HISS gives N on O's site in amorphous Ga-Zn oxide (Ga:Zn = 2:1) (Fermi level at the conduction band minimum, against ½N2 and ½O2) (remark: a learned potential made the glass; not checked against measurements, and a related check on crystals missed; a single hole may be bound too weakly) a σ of the defect formation energy E^f over all sampled sites for q = 0 of 0.21 eV.

HSE predicts that Si on Ga's site with added H near the interface of Si3N4 on the polar faces of GaN (interface 1 (Si3N4 on Ga-polar GaN(0001)), 5.9 Å into the GaN) (remark: one site in one model; the passivant doesn't stay bonded at the defect; not checked against measurements) has a passivation reaction energy relative to H2 molecules, with the Fermi level at GaN midgap (negative if exothermic) of 1.08 eV.

r²SCAN predicts that a complex of a lanthanum-on-zirconium substitution and a phosphorus-on-silicon substitution in zircon-type ZrSiO4 (charge state -2, C1 symmetry) has a mean separation of the defect's phosphorus atom from 3 neighbouring oxygen atoms of 1.565 Å and a total spin magnetic moment of 0 μ_B.

RPBE//rev-vdW-DF2 predicts that CO2* → CO* + O* on the Sc/Si-terminated ScSi(010) surface (lattice constants c < a < b) (remark: not checked against measurements) has a reaction energy at infinite separation of the adsorbed species of -0.38 eV.